| Formula | Case | Method | Defect formation energy at mid-gap under the most favorable growth conditions [eV] | Interstitial E_f at EF = Eg/2 (elemental chemical potential) [eV] |
|---|---|---|---|---|
| post-perovskite magnesium metagermanate | Na_i | the study of a defect (r2SCAN, against HSE06's band edges, with one trapped carrier's self-interaction removed) | 4.50 | 2.51 |